DFT results

Calculations on the reaction Si3H8* → SiH3SiHSiH3* + H* on Si-terminated NbSi2(10-12) precovered with 7.8 CH3O per nm² (1.53 nm² cell) with rev-vdW-DF2 (remark: the surface itself rearranges; the barrier may be too low, as DFT didn't follow the whole path) yield a silicon-hydrogen distance in the activated complex (bond being broken) of 2.04 Å, a modulus of the imaginary harmonic frequency of the transition structure on a rigid slab of 526 cm⁻¹, a net Bader charge on the adsorbate in the activated complex of -0.58 e and a zero-point energy correction to the forward activation energy of -0.10 eV. Calculations on the elementary step SiH₃CH₃* → SiH₂CH₃* + H* on the Ni/Si-terminated NiSi(111) surface precovered by 0.6 iPr-dad nm⁻² (1.54 nm² cell, iPr-dad: 1,4-diisopropyl-1,4-diazabutadiene) with rev-vdW-DF2 (remark: the saddle is mainly another motion than the bond's breaking) yield a silicon-hydrogen distance in the activated complex (bond being broken) of 1.57 Å, a modulus of the imaginary harmonic frequency of the transition structure on a rigid slab of 58 cm⁻¹, a net Bader charge on the adsorbate in the activated complex of 0.01 e and a zero-point energy correction to the forward activation energy of 0.00 eV. Calculations on SiH₄* → SiH₃* + H* on the Si-terminated tetragonal MoSi₂(112) surface with 9.7 CO/nm² preadsorbed (1.24 nm² surface supercell) with rev-vdW-DF2 (remark: the layer has a lower arrangement that the search missed; the surface itself rearranges; may include a further rebuilding of the surface) yield a silicon-hydrogen distance in the activated complex (bond being broken) of 1.90 Å, a modulus of the imaginary harmonic frequency of the transition structure on a rigid slab of 230 cm⁻¹, a net Bader charge on the adsorbate in the activated complex of -0.21 e and a zero-point energy correction to the forward activation energy of -0.01 eV. With rev-vdW-DF2, we obtain for the reaction SiH3N(CH3)2* → SiH2N(CH3)2* + H* on Si-terminated Mo3Si(110) precovered with 5.9 I per nm² (1.35 nm² cell) (remark: the layer rearranges into a higher form than its reference, and a lower one may exist; getting through the layer probably has a higher barrier) a silicon-hydrogen distance in the activated complex (bond being broken) of 3.06 Å, a modulus of the imaginary harmonic frequency of the transition structure on a rigid slab of 314 cm⁻¹, a net Bader charge on the adsorbate in the activated complex of -0.93 e and a zero-point energy correction to the forward activation energy of 0.01 eV.